Relaxed structures from a DFT study of interstitial O near the interface of HfO2 on Si(001)

They can include metastable forms and reference structures, such as a clean host or a free molecule. Learned potentials proposed many of the starting structures, and made any amorphous part.

A periodic cell (H4Hf39O91Si104, charge -1, net moment 1 μB), relaxed in HSE06:
238
Lattice="10.8885 0 0 0 10.8885 0 -0.3885 -0.5417 31.6355" pbc="T T T"
O 6.625 9.717 0.214
O 1.256 4.211 0.363
Si 7.701 8.487 0.469
Si 5.553 0.002 0.64
Si 2.497 3.165 0.611
Si 0.027 5.244 0.666
Si 2.405 8.363 0.719
Si 5.947 5.008 0.757
O 0.666 0.35 0.918
Si 7.562 3.228 0.869
Si 1.423 1.451 1.881
Si 6.763 6.862 1.936
Si 9.302 9.489 1.895
Si 3.986 9.617 1.919
Si 9.391 4.116 2.022
Si 4.075 4.198 1.977
Si 1.18 6.852 1.967
Si 6.669 1.455 2.082
Si 8.091 0.039 3.286
Si 2.692 0.1 3.324
Si 10.799 2.692 3.252
Si 2.639 5.539 3.282
Si 5.332 8.21 3.255
Si 10.711 8.226 3.275
Si 5.282 2.778 3.402
Si 8.118 5.563 3.359
Si 1.275 4.109 4.591
Si 1.235 9.602 4.591
Si 6.697 9.57 4.617
Si 9.442 1.379 4.652
Si 6.702 4.168 4.659
Si 3.969 6.884 4.654
Si 9.451 6.883 4.724
Si 3.976 1.412 4.756
Si 5.353 0.015 6.02
Si 10.774 0.024 6.006
Si 2.58 2.776 6.026
Si 8.057 2.755 5.977
Si 5.315 5.502 6.007
Si 10.814 5.46 5.986
Si 2.576 8.226 5.973
Si 8.038 8.23 6.006
Si 9.423 4.111 7.322
Si 6.681 6.862 7.345
Si 3.95 9.557 7.336
Si 1.223 1.398 7.353
Si 6.703 1.39 7.359
Si 3.958 4.127 7.369
Si 1.255 6.832 7.355
Si 9.401 9.564 7.369
Si 2.59 0.028 8.671
Si 8.038 0.023 8.73
Si 5.316 2.738 8.702
Si 10.751 2.751 8.696
Si 2.598 5.473 8.733
Si 8.053 5.478 8.651
Si 5.294 8.189 8.692
Si 10.749 8.175 8.702
Si 3.925 1.368 10.044
Si 6.698 4.129 10.006
Si 1.244 9.548 10.019
Si 9.404 1.397 10.056
Si 1.217 4.091 10.07
Si 3.972 6.825 10.075
Si 9.388 6.8 10.055
Si 6.636 9.539 10.059
Si -0.103 0.025 11.365
Si 5.25 -0.001 11.407
Si 2.567 2.709 11.419
Si 8.043 2.786 11.367
Si 5.333 5.431 11.399
Si 10.744 5.443 11.428
Si 7.968 8.121 11.385
Si 2.584 8.188 11.386
Si 6.601 1.463 12.636
Si 9.375 9.525 12.598
Si 3.96 4.064 12.735
Si 1.261 6.802 12.735
Si 1.215 1.352 12.81
Si 9.385 4.088 12.808
Si 6.644 6.757 12.823
Si 3.897 9.515 12.803
Si 7.997 0.069 13.805
Si 10.698 8.166 13.959
Si 5.282 2.715 14.133
Si 2.657 5.436 14.092
Si 5.222 8.1 14.143
Si 2.549 -0.015 14.2
Si -0.118 2.744 14.172
Si 8.006 5.385 14.21
Si 6.686 9.611 15.133
Si 9.246 1.334 15.296
Si 9.476 6.779 15.402
Si 1.125 9.427 15.427
Si 1.319 4.11 15.499
Si 3.971 1.318 15.551
Si 6.602 4.033 15.6
Si 3.925 6.734 15.632
Si 8.093 8.336 16.408
Si 10.308 10.589 16.535
Si 1.981 7.619 16.645
Si 5.55 -0.012 16.727
Si 0.336 5.869 16.703
Si 7.679 2.295 16.773
Si 2.902 2.964 16.865
Si 5.134 5.198 17.081
O 9.159 9.477 17.166
O 6.633 1.111 17.296
O 6.94 7.635 17.268
O 4.019 4.016 17.535
O 4.989 9.886 17.919
O 10.553 0.404 17.996
H 8.368 2.83 17.97
H 2.162 8.047 18.047
O 2.325 2.31 18.242
O -0.038 5.397 18.196
O 5.72 5.739 18.506
Hf 5.962 7.959 19.004
Hf 9.195 10.2 19.279
Hf 0.968 1.37 19.417
O 7.707 8.921 19.35
O 3.899 7.861 19.532
O 1.658 10.273 19.479
O 10.536 2.801 19.733
Hf 3.663 9.969 19.662
O 8.529 6.089 19.785
O 8.039 0.855 19.861
O 4.299 1.032 19.891
Hf 10.067 4.813 19.925
O 5.942 2.975 20.005
Hf 3.907 3.137 20.179
O 10.094 8.705 20.243
O 2.456 4.526 20.443
Hf 6.802 4.911 20.428
O 8.47 3.727 20.633
O 5.48 9.703 20.573
O 10.462 0.341 20.721
Hf 6.201 0.875 20.747
O 6.496 7.085 20.718
O 2.057 1.943 21.015
O 4.785 5.021 21.02
Hf 3.321 6.589 21.102
Hf 8.362 7.812 21.131
Hf 9.174 1.957 21.351
Hf 0.839 9.53 21.408
O 0.313 5.242 21.481
O 1.499 7.596 21.521
O 2.93 10.017 21.57
O 7.64 9.801 21.813
O 7.275 1.877 22.179
O 4.017 2.829 22.194
Hf 1.619 3.772 22.231
O 4.39 7.645 22.294
O 9.097 6.293 22.35
O -0.258 2.795 22.5
O 6.855 4.852 22.476
O 5.195 0.411 22.607
Hf 3.145 0.807 22.704
Hf 5.693 9.072 22.728
O 10.179 8.681 22.782
O 3.004 5.394 22.878
Hf 0.12 6.719 22.944
O 1.078 -0.259 23.153
Hf 4.96 4.475 23.196
O 7.404 7.909 23.213
O 9.242 0.712 23.302
O 2.007 2.226 23.619
Hf 8.618 9.72 23.659
Hf 0.186 1.432 24.021
O 0.825 4.99 23.99
Hf 7.792 5.948 23.962
Hf 6.709 1.424 24.084
O 1.595 7.675 24.284
O 6.71 10.302 24.312
O 5.846 3.161 24.412
O 3.253 -0.271 24.468
O 5.677 5.956 24.453
O 4.949 8.579 24.732
O 9.873 6.574 24.768
Hf 2.57 5.935 24.88
O 3.612 4.198 25.036
O 8.503 4.346 25.148
Hf 1.626 9.517 25.225
O 0.227 2.787 25.493
O 8.841 9.527 25.637
O 0.597 0.297 25.689
O 5.124 1.237 25.661
O 7.969 1.473 25.687
Hf 10.469 4.713 25.709
O 7.586 6.931 25.807
Hf 4.653 10.203 25.96
Hf 5.625 7.211 26.061
Hf 4.374 2.96 26.354
O 3.625 6.743 26.433
O 1.361 5.568 26.456
Hf 9.328 7.662 26.498
O 0.289 8.569 26.645
O 2.971 9.411 26.724
Hf 7.766 3.251 26.828
O 5.913 4.169 26.859
O 6.188 9.15 26.985
Hf 7.967 -0.171 27.223
Hf 0.456 1.727 27.315
O 2.49 2.63 27.291
O 9.748 3.323 27.308
O 9.863 5.904 27.454
O 9.753 0.421 27.852
O 7.094 1.671 27.944
O 4.393 0.222 28.033
Hf 2.268 6.533 28.022
O 6.054 6.707 28.105
O 8.818 8.805 28.115
O 1.347 0.106 28.293
Hf -0.092 9.581 28.47
O 4.713 2.913 28.705
O 7.797 4.286 28.704
O 3.645 5.23 28.687
O 1.695 8.288 28.832
Hf 5.806 4.842 28.865
Hf 10.063 4.536 28.992
Hf 3.023 9.852 28.98
O 6.975 -0.463 29.089
O 0.499 2.865 29.054
Hf 2.481 3.535 29.122
O 1.159 5.245 29.11
Hf 6.445 8.464 29.127
Hf 5.631 1.115 29.238
O 4.533 8.62 29.427
O -0.307 9.396 30.413
O 7.493 7.473 30.573
O 2.792 2.505 30.783
O 5.463 4.807 30.812
O 2.22 10.289 30.757
O 4.886 0.331 30.93
O 9.808 5.043 30.899
H 7.434 2.291 31.064
H 2.749 7.111 31.268
Si 0.901 9.65 31.447

A periodic cell (H4Hf39O91Si104, charge -1, net moment 1 μB), relaxed in HSE06:
238
Lattice="10.8885 0 0 0 10.8885 0 -0.3885 -0.5417 31.6355" pbc="T T T"
O 6.636 9.666 0.079
O 1.266 4.153 0.327
Si 7.737 8.448 0.41
O 1.154 9.148 0.442
Si 2.511 3.11 0.566
Si 5.572 10.833 0.591
Si 5.951 4.971 0.748
Si 0.05 5.184 0.674
Si 7.554 3.175 0.83
Si 2.453 8.192 0.764
Si 1.365 1.339 1.696
Si 9.357 9.451 1.838
Si 4.092 4.116 1.948
Si 6.798 6.822 1.904
Si 4.026 9.54 1.866
Si 6.694 1.38 2.042
Si 9.391 4.041 1.983
Si 1.233 6.699 2.031
Si 2.652 0.027 3.195
Si 10.793 2.571 3.156
Si 5.346 8.133 3.229
Si 10.735 8.144 3.239
Si 8.101 -0.044 3.253
Si 2.672 5.397 3.318
Si 8.13 5.495 3.327
Si 5.293 2.69 3.363
Si 1.247 9.536 4.539
Si 9.451 1.3 4.61
Si 1.26 3.974 4.556
Si 6.705 4.096 4.621
Si 3.987 6.804 4.637
Si 6.702 9.494 4.592
Si 3.944 1.319 4.672
Si 9.462 6.814 4.692
Si 8.072 2.691 5.935
Si -0.066 5.377 5.942
Si 2.587 8.164 5.933
Si 5.339 -0.049 5.965
Si 10.789 -0.046 5.967
Si 2.584 2.679 5.995
Si 5.334 5.431 5.988
Si 8.049 8.159 5.982
Si 1.228 1.322 7.334
Si 6.699 1.329 7.308
Si 9.428 4.048 7.293
Si 3.959 4.055 7.331
Si 1.262 6.764 7.311
Si 6.693 6.796 7.327
Si 3.957 9.493 7.305
Si 9.411 9.502 7.337
Si 8.065 5.417 8.633
Si 2.6 -0.038 8.651
Si 8.04 -0.031 8.691
Si 5.325 2.679 8.67
Si 10.76 2.693 8.669
Si 2.606 5.414 8.698
Si 5.303 8.133 8.666
Si 10.76 8.113 8.668
Si 3.932 1.315 10.019
Si 9.403 1.347 10.027
Si 1.222 4.041 10.044
Si 6.7 4.075 9.984
Si 9.397 6.749 10.032
Si 3.975 6.772 10.049
Si 1.248 9.489 9.998
Si 6.643 9.491 10.033
Si -0.099 -0.021 11.34
Si 8.049 2.74 11.349
Si 5.26 -0.044 11.389
Si 2.577 2.664 11.395
Si -0.134 5.399 11.41
Si 5.339 5.386 11.378
Si 2.593 8.14 11.369
Si 7.978 8.078 11.361
Si 6.607 1.423 12.625
Si 9.379 9.486 12.582
Si 3.963 4.024 12.718
Si 1.266 6.765 12.722
Si 1.221 1.312 12.788
Si 9.389 4.05 12.791
Si 6.651 6.72 12.802
Si 3.904 9.476 12.787
Si 8.004 0.031 13.795
Si 10.707 8.138 13.949
Si 5.29 2.686 14.123
Si 2.662 5.402 14.076
Si 5.235 8.069 14.128
Si 2.558 -0.046 14.188
Si -0.108 2.71 14.154
Si 8.014 5.357 14.196
Si 6.689 9.584 15.133
Si 9.255 1.305 15.281
Si 9.477 6.762 15.394
Si 1.127 9.406 15.424
Si 3.974 1.297 15.544
Si 1.318 4.087 15.487
Si 6.604 4.017 15.593
Si 3.93 6.707 15.613
Si 8.105 8.326 16.416
Si 10.317 10.577 16.546
Si 1.989 7.593 16.633
Si 5.556 -0.024 16.726
Si 0.335 5.85 16.695
Si 7.692 2.28 16.754
Si 2.904 2.951 16.855
Si 5.135 5.189 17.081
O 9.168 9.468 17.177
O 6.648 1.096 17.282
O 6.958 7.632 17.288
O 4.02 4.005 17.524
H 8.389 2.812 17.948
O 4.998 9.891 17.934
O 10.553 0.409 18.002
H 2.188 8.013 18.035
O 2.304 2.311 18.224
O -0.047 5.402 18.193
O 5.703 5.75 18.507
Hf 5.956 7.984 19.003
Hf 9.183 10.236 19.293
Hf 0.962 1.406 19.43
O 7.689 8.963 19.362
O 1.66 10.309 19.504
O 3.897 7.905 19.552
O 10.527 2.835 19.741
Hf 3.668 10.015 19.69
O 8.532 6.129 19.813
O 8.033 0.899 19.876
O 4.307 1.078 19.896
Hf 10.069 4.85 19.94
O 5.942 3.019 20.038
Hf 3.908 3.181 20.215
O 10.079 8.75 20.271
O 2.456 4.575 20.459
Hf 6.801 4.949 20.459
O 5.475 9.751 20.608
O 10.454 0.382 20.731
O 8.471 3.77 20.657
O 6.488 7.116 20.718
Hf 6.201 0.915 20.774
O 2.059 1.994 21.023
O 4.782 5.069 21.048
Hf 3.321 6.644 21.127
Hf 8.344 7.858 21.149
Hf 9.171 1.998 21.37
Hf 0.837 9.586 21.432
O 0.307 5.3 21.497
O 1.498 7.651 21.543
O 2.932 10.068 21.596
O 7.639 9.86 21.829
O 7.271 1.921 22.208
O 4.008 2.886 22.222
Hf 1.617 3.834 22.25
O 4.394 7.694 22.322
O 9.093 6.36 22.383
O -0.258 2.853 22.503
O 6.853 4.905 22.509
O 5.179 0.466 22.637
Hf 3.127 0.855 22.742
O 10.19 8.749 22.816
Hf 5.682 9.136 22.761
O 2.995 5.459 22.901
Hf 0.118 6.783 22.966
O 1.082 -0.176 23.158
Hf 4.948 4.544 23.223
O 7.392 7.969 23.223
O 9.251 0.765 23.315
O 2.002 2.297 23.64
Hf 8.616 9.779 23.676
Hf 0.18 1.505 24.037
O 0.82 5.065 24.02
Hf 7.789 6.019 23.995
Hf 6.688 1.477 24.111
O 1.592 7.75 24.308
O 6.714 10.361 24.324
O 5.8 3.206 24.445
O 3.237 -0.205 24.518
O 5.68 6.02 24.482
O 9.873 6.658 24.802
O 4.943 8.65 24.77
Hf 2.565 6.016 24.917
O 3.605 4.283 25.059
O 8.499 4.422 25.178
Hf 1.601 9.576 25.277
O 0.212 2.875 25.498
O 0.605 0.387 25.703
O 5.126 1.278 25.713
O 7.955 1.546 25.703
Hf 10.467 4.806 25.737
O 8.817 9.6 25.664
O 7.59 7.019 25.832
Hf 4.616 10.255 26.017
Hf 5.627 7.276 26.092
Hf 4.388 3.032 26.355
O 1.355 5.677 26.498
O 3.622 6.82 26.468
Hf 9.337 7.756 26.541
O 0.274 8.683 26.674
O 2.94 9.449 26.782
Hf 7.773 3.316 26.852
O 5.926 4.248 26.868
O 6.167 9.21 27.033
Hf 7.95 -0.102 27.242
Hf 0.461 1.82 27.312
O 2.488 2.722 27.287
O 9.752 3.408 27.327
O 9.854 5.99 27.487
O 9.745 0.523 27.814
O 7.079 1.735 27.966
O 4.362 0.273 28.079
Hf 2.262 6.656 28.07
O 6.05 6.78 28.132
O 8.84 8.907 28.167
O 1.356 0.204 28.312
Hf -0.131 9.734 28.557
O 4.706 2.986 28.685
O 7.796 4.349 28.726
O 3.638 5.325 28.713
Hf 5.808 4.91 28.87
O 1.577 8.401 28.931
Hf 10.069 4.616 29.011
O 6.944 -0.401 29.108
O 0.51 2.957 29.057
Hf 2.488 3.619 29.117
O 1.16 5.343 29.131
Hf 2.977 9.937 29.055
Hf 6.378 8.534 29.18
Hf 5.611 1.185 29.255
O 4.44 8.618 29.417
O 7.519 7.436 30.512
O 10.458 10.196 30.464
O 2.817 2.509 30.734
O 5.449 4.798 30.813
O 2.22 -0.529 30.86
O 4.861 0.302 30.911
O 9.826 5.067 30.934
H 7.405 2.247 31.016
H 2.669 7.027 31.19
Si 0.762 10.152 31.539

A periodic cell (H4Hf39O91Si104, charge -2), relaxed in HSE06:
238
Lattice="10.8885 0 0 0 10.8885 0 -0.3885 -0.5417 31.6355" pbc="T T T"
O 6.608 9.654 0.032
O 1.254 4.144 0.332
O 1.193 9.068 0.308
Si 7.803 8.507 0.462
Si 2.5 3.098 0.575
Si 5.542 10.81 0.575
Si 0.042 5.18 0.69
Si 7.507 3.162 0.835
Si 5.931 4.987 0.768
Si 2.461 8.135 0.754
Si 1.345 1.313 1.688
Si 9.496 9.689 1.67
Si 6.806 6.839 1.887
Si 4.004 9.516 1.863
Si 6.662 1.353 2.041
Si 9.364 4.024 1.971
Si 4.067 4.127 1.953
Si 1.181 6.719 2.054
Si 10.757 2.538 3.142
Si 2.623 0.002 3.192
Si 5.332 8.115 3.227
Si 10.627 8.207 3.167
Si 8.083 10.776 3.201
Si 2.627 5.395 3.319
Si 8.104 5.486 3.318
Si 5.261 2.678 3.352
Si 1.22 3.955 4.544
Si 1.195 9.506 4.512
Si 9.393 1.267 4.577
Si 6.682 4.082 4.609
Si 3.958 6.795 4.629
Si 6.674 9.499 4.583
Si 3.915 1.304 4.664
Si 9.45 6.825 4.655
Si 10.756 -0.054 5.941
Si 8.048 2.675 5.921
Si 10.788 5.374 5.919
Si 2.552 8.158 5.918
Si 5.307 -0.062 5.961
Si 2.553 2.666 5.983
Si 5.308 5.419 5.976
Si 8.02 8.147 5.959
Si 1.194 1.309 7.32
Si 6.672 1.319 7.298
Si 3.932 4.044 7.319
Si 9.401 4.041 7.276
Si 1.235 6.751 7.296
Si 6.668 6.789 7.313
Si 3.92 9.486 7.297
Si 9.384 9.491 7.318
Si 2.568 -0.044 8.645
Si 8.04 5.41 8.621
Si 8.019 -0.04 8.677
Si 5.301 2.671 8.661
Si 10.735 2.687 8.656
Si 2.581 5.406 8.686
Si 5.277 8.126 8.652
Si 10.736 8.106 8.654
Si 3.908 1.308 10.01
Si 9.381 1.339 10.017
Si 1.2 4.034 10.035
Si 6.677 4.069 9.975
Si 9.375 6.742 10.021
Si 3.953 6.765 10.038
Si 1.222 9.481 9.991
Si 6.621 9.483 10.021
Si -0.121 -0.026 11.335
Si 8.03 2.736 11.341
Si 5.242 -0.049 11.38
Si 2.557 2.66 11.387
Si 5.319 5.382 11.371
Si 10.735 5.396 11.401
Si 2.574 8.136 11.36
Si 7.959 8.074 11.352
Si 6.591 1.418 12.618
Si 9.359 9.481 12.579
Si 3.945 4.02 12.712
Si 1.248 6.761 12.715
Si 1.203 1.307 12.782
Si 9.371 4.047 12.784
Si 6.633 6.717 12.795
Si 3.888 9.472 12.78
Si 7.989 0.029 13.795
Si 10.692 8.136 13.947
Si -0.122 2.709 14.149
Si 5.277 2.685 14.116
Si 2.646 5.401 14.071
Si 5.221 8.068 14.125
Si 2.545 -0.048 14.182
Si 8 5.358 14.192
Si 6.678 9.582 15.134
Si 9.244 1.303 15.28
Si 9.466 6.76 15.395
Si 1.115 9.405 15.422
Si 3.964 1.295 15.538
Si 1.306 4.086 15.484
Si 6.591 4.018 15.589
Si 3.917 6.705 15.609
Si 8.1 8.33 16.419
Si 10.311 10.58 16.55
Si 1.979 7.594 16.632
Si 5.548 -0.021 16.725
Si 0.326 5.849 16.698
Si 7.682 2.283 16.75
Si 2.896 2.951 16.848
Si 5.124 5.192 17.083
O 9.162 9.472 17.181
O 6.638 1.1 17.282
O 6.957 7.637 17.297
O 4.01 4.005 17.52
H 8.379 2.817 17.944
O 4.995 9.897 17.938
O 10.555 0.409 18.007
H 2.184 8.012 18.035
O 2.289 2.303 18.209
O -0.048 5.404 18.199
O 5.692 5.754 18.508
Hf 5.958 7.99 19.013
Hf 9.188 10.242 19.302
Hf 0.969 1.414 19.438
O 7.694 8.968 19.368
O 1.669 10.318 19.512
O 3.902 7.916 19.562
O 10.532 2.842 19.745
Hf 3.678 10.027 19.7
O 8.54 6.132 19.823
O 8.042 0.909 19.882
O 4.32 1.091 19.904
Hf 10.078 4.857 19.954
O 5.956 3.03 20.053
Hf 3.924 3.194 20.241
O 10.085 8.757 20.282
O 2.471 4.591 20.471
Hf 6.813 4.956 20.477
O 5.486 9.759 20.614
O 10.462 0.389 20.737
O 8.483 3.778 20.677
O 6.496 7.12 20.722
Hf 6.213 0.919 20.788
O 2.072 2.012 21.024
O 4.796 5.08 21.065
Hf 3.333 6.656 21.143
Hf 8.349 7.869 21.161
Hf 9.183 2.002 21.384
Hf 0.848 9.597 21.442
O 0.319 5.312 21.508
O 1.511 7.662 21.55
O 2.943 10.077 21.604
O 7.655 9.871 21.832
O 7.285 1.925 22.221
O 4.021 2.901 22.241
Hf 1.631 3.85 22.266
O 4.409 7.707 22.336
O 9.108 6.377 22.393
O -0.244 2.866 22.509
O 6.868 4.922 22.523
O 5.189 0.474 22.642
Hf 3.136 0.863 22.758
O 10.211 8.765 22.83
Hf 5.692 9.151 22.785
O 3.008 5.473 22.916
Hf 0.133 6.796 22.981
O 1.099 -0.151 23.154
Hf 4.965 4.567 23.248
O 7.406 7.984 23.23
O 9.273 0.776 23.32
O 2.015 2.313 23.648
Hf 8.632 9.794 23.688
O 0.837 5.079 24.032
Hf 7.806 6.034 24.015
Hf 0.194 1.521 24.051
Hf 6.697 1.493 24.131
O 1.614 7.762 24.311
O 6.734 10.376 24.323
O 3.257 -0.195 24.521
O 5.823 3.229 24.455
O 5.701 6.041 24.502
O 9.889 6.672 24.812
O 4.966 8.667 24.788
Hf 2.584 6.034 24.939
O 3.625 4.301 25.075
O 8.517 4.438 25.192
Hf 1.621 9.586 25.292
O 0.232 2.893 25.508
O 0.627 0.401 25.706
O 5.131 1.297 25.715
O 7.968 1.56 25.709
O 8.831 9.614 25.671
Hf 10.485 4.824 25.756
O 7.611 7.038 25.844
Hf 4.628 10.272 26.045
Hf 5.654 7.304 26.128
Hf 4.405 3.05 26.381
O 1.375 5.705 26.515
O 3.647 6.84 26.482
Hf 9.358 7.774 26.559
O 0.296 8.69 26.668
O 2.953 9.464 26.785
Hf 7.792 3.326 26.872
O 5.948 4.264 26.884
O 6.182 9.232 27.048
Hf 7.969 -0.103 27.271
Hf 0.484 1.836 27.327
O 2.51 2.746 27.298
O 9.772 3.428 27.336
O 9.87 6.008 27.497
O 9.768 0.546 27.813
O 7.095 1.737 27.976
O 4.382 0.29 28.089
Hf 2.297 6.688 28.096
O 6.083 6.802 28.166
O 8.87 8.935 28.171
O 1.39 0.23 28.312
Hf -0.095 9.757 28.564
O 4.726 2.996 28.694
O 7.816 4.356 28.738
O 3.665 5.339 28.718
Hf 5.832 4.927 28.894
O 1.601 8.434 28.936
Hf 10.093 4.635 29.027
O 6.958 -0.394 29.132
O 0.531 2.98 29.061
Hf 2.509 3.64 29.134
O 1.184 5.37 29.142
Hf 3.002 9.973 29.12
Hf 5.629 1.196 29.276
Hf 6.38 8.542 29.265
O 4.42 8.593 29.409
O 10.468 10.219 30.441
O 7.554 7.461 30.55
O 2.818 2.52 30.74
O 5.446 4.799 30.821
O 2.196 -0.503 30.884
O 4.806 0.249 30.868
O 9.834 5.068 30.939
H 7.327 2.239 31.006
H 2.738 6.912 31.239
Si 0.73 10.117 31.564

A periodic cell (H4Hf39O91Si104, charge -2), relaxed in HSE06:
238
Lattice="10.8885 0 0 0 10.8885 0 -0.3885 -0.5417 31.6355" pbc="T T T"
O 6.601 9.696 0.15
O 1.27 4.258 0.361
Si 7.748 8.523 0.53
Si 5.555 -0.012 0.634
Si 2.517 3.229 0.649
Si 0.022 5.268 0.679
Si 2.357 8.402 0.75
O 0.751 0.561 0.752
Si 5.956 5.024 0.776
Si 7.54 3.218 0.881
Si 9.415 9.658 1.752
Si 1.439 1.514 1.886
Si 6.766 6.879 1.929
Si 3.978 9.619 1.927
Si 9.378 4.117 2.017
Si 4.085 4.249 1.998
Si 1.122 6.896 1.999
Si 6.663 1.434 2.093
Si 8.095 -0.026 3.243
Si 10.587 8.278 3.239
Si 2.651 0.091 3.317
Si 10.766 2.684 3.255
Si 2.6 5.562 3.288
Si 5.322 8.205 3.262
Si 5.257 2.767 3.395
Si 8.098 5.563 3.361
Si 9.39 1.359 4.629
Si 1.24 4.11 4.588
Si 1.179 9.582 4.566
Si 6.675 9.588 4.613
Si 3.936 1.408 4.75
Si 6.68 4.159 4.653
Si 3.94 6.893 4.658
Si 9.432 6.89 4.721
Si 5.313 0.012 6.018
Si 10.744 0.026 5.988
Si 8.031 2.743 5.971
Si 2.549 2.778 6.021
Si 5.289 5.498 5.998
Si 10.778 5.457 5.982
Si 2.534 8.233 5.965
Si 8.004 8.228 5.998
Si 1.19 1.395 7.345
Si 9.395 4.102 7.318
Si 1.225 6.829 7.349
Si 6.652 6.861 7.34
Si 3.91 9.559 7.334
Si 6.669 1.387 7.353
Si 3.932 4.125 7.363
Si 9.374 9.562 7.356
Si 8.025 5.475 8.644
Si 2.556 0.03 8.67
Si 8.012 0.021 8.72
Si 5.289 2.736 8.698
Si 10.723 2.746 8.694
Si 2.571 5.472 8.727
Si 5.262 8.188 8.684
Si 10.722 8.176 8.694
Si 3.897 1.367 10.04
Si 6.672 4.128 10.002
Si 9.363 6.798 10.048
Si 1.214 9.547 10.017
Si 9.378 1.391 10.052
Si 1.192 4.087 10.064
Si 3.946 6.823 10.071
Si 6.611 9.536 10.05
Si -0.131 0.022 11.365
Si 5.227 -0.002 11.401
Si 2.543 2.708 11.416
Si 8.021 2.785 11.363
Si 5.31 5.431 11.396
Si 10.721 5.443 11.422
Si 7.944 8.12 11.379
Si 2.56 8.188 11.382
Si 6.581 1.461 12.631
Si 9.351 9.521 12.599
Si 3.939 4.062 12.732
Si 1.24 6.8 12.731
Si 1.192 1.35 12.807
Si 9.364 4.086 12.804
Si 6.623 6.756 12.82
Si 3.878 9.514 12.798
Si 7.977 0.069 13.804
Si 10.679 8.163 13.958
Si 5.264 2.715 14.128
Si 2.638 5.436 14.089
Si 5.204 8.101 14.141
Si 2.531 -0.015 14.195
Si -0.137 2.744 14.17
Si 7.988 5.385 14.207
Si 6.671 9.609 15.132
Si 9.23 1.333 15.296
Si 9.461 6.776 15.404
Si 1.109 9.425 15.423
Si 3.956 1.316 15.546
Si 1.304 4.108 15.498
Si 6.586 4.032 15.597
Si 3.911 6.732 15.63
Si 8.082 8.338 16.406
Si 10.298 10.59 16.533
Si 1.967 7.618 16.643
Si 5.536 -0.012 16.724
Si 0.323 5.866 16.705
Si 7.663 2.295 16.771
Si 2.892 2.963 16.86
Si 5.122 5.198 17.08
O 9.149 9.479 17.166
O 6.616 1.112 17.297
O 6.933 7.638 17.272
O 4.008 4.015 17.533
O 4.979 9.885 17.918
O 10.552 0.4 17.997
H 8.352 2.83 17.969
H 2.149 8.045 18.046
O 2.315 2.304 18.234
O -0.041 5.396 18.201
O 5.712 5.738 18.505
Hf 5.961 7.959 19.01
Hf 9.197 10.195 19.28
Hf 0.97 1.369 19.418
O 7.71 8.916 19.353
O 3.898 7.859 19.535
O 1.66 10.271 19.479
O 10.537 2.799 19.732
Hf 3.665 9.968 19.662
O 8.531 6.085 19.789
O 8.044 0.852 19.859
O 4.303 1.032 19.893
Hf 10.071 4.81 19.933
O 5.948 2.973 20.008
Hf 3.914 3.137 20.191
O 10.097 8.702 20.249
O 2.463 4.527 20.448
Hf 6.806 4.909 20.431
O 8.474 3.724 20.638
O 5.485 9.698 20.568
O 10.465 0.338 20.722
Hf 6.206 0.868 20.749
O 6.499 7.081 20.718
O 2.064 1.945 21.011
O 4.792 5.019 21.023
Hf 3.326 6.587 21.107
Hf 8.363 7.81 21.138
Hf 9.18 1.953 21.355
Hf 0.844 9.528 21.411
O 0.321 5.241 21.486
O 1.504 7.594 21.521
O 2.935 10.014 21.568
O 7.642 9.8 21.816
O 7.283 1.871 22.178
O 4.023 2.83 22.201
Hf 1.628 3.773 22.24
O 4.396 7.644 22.297
O 9.106 6.296 22.354
O -0.251 2.794 22.498
O 6.865 4.861 22.475
O 5.202 0.408 22.6
Hf 3.152 0.803 22.706
Hf 5.697 9.071 22.741
O 10.19 8.683 22.791
O 3.014 5.393 22.884
Hf 0.13 6.716 22.952
O 1.089 -0.255 23.147
Hf 4.975 4.481 23.209
O 7.412 7.909 23.214
O 9.252 0.709 23.301
O 2.013 2.225 23.619
Hf 8.623 9.718 23.666
Hf 0.194 1.432 24.025
O 0.838 4.987 23.994
Hf 7.802 5.946 23.973
Hf 6.719 1.429 24.09
O 1.615 7.67 24.279
O 6.71 10.303 24.313
O 5.88 3.173 24.403
O 3.273 -0.276 24.455
O 5.692 5.96 24.465
O 4.965 8.571 24.738
O 9.884 6.57 24.771
Hf 2.588 5.933 24.89
O 3.629 4.193 25.046
O 8.516 4.344 25.151
Hf 1.643 9.513 25.22
O 0.241 2.787 25.494
O 5.123 1.25 25.649
O 8.841 9.523 25.638
O 0.615 0.296 25.681
O 7.976 1.47 25.685
Hf 10.48 4.712 25.719
O 7.602 6.929 25.811
Hf 4.678 10.206 25.96
Hf 5.647 7.22 26.091
Hf 4.379 2.959 26.382
O 3.647 6.735 26.441
O 1.377 5.569 26.459
Hf 9.344 7.661 26.507
O 0.297 8.572 26.615
O 2.993 9.408 26.705
Hf 7.778 3.244 26.838
O 5.928 4.165 26.868
O 6.204 9.154 26.985
Hf 7.977 -0.186 27.24
Hf 0.472 1.725 27.321
O 2.501 2.631 27.302
O 9.762 3.324 27.307
O 9.877 5.902 27.459
O 9.769 0.422 27.842
O 7.112 1.66 27.947
O 4.422 0.217 28.022
Hf 2.29 6.52 28.033
O 6.094 6.709 28.133
O 8.839 8.807 28.117
O 1.374 0.107 28.275
Hf -0.064 9.586 28.459
O 4.726 2.903 28.71
O 7.815 4.274 28.709
O 3.665 5.216 28.694
O 1.704 8.279 28.796
Hf 5.826 4.842 28.884
Hf 10.075 4.531 29.005
Hf 3.055 9.83 28.962
O 6.99 -0.472 29.101
O 0.509 2.859 29.059
Hf 2.491 3.529 29.146
O 1.175 5.237 29.114
Hf 6.47 8.453 29.209
Hf 5.647 1.108 29.251
O 4.537 8.579 29.405
O -0.273 9.421 30.384
O 7.531 7.471 30.62
O 2.272 10.245 30.721
O 2.799 2.524 30.812
O 5.473 4.803 30.818
O 4.885 0.32 30.919
O 9.812 5.047 30.897
H 7.388 2.289 31.063
H 2.668 7.143 31.278
Si 0.914 9.706 31.439
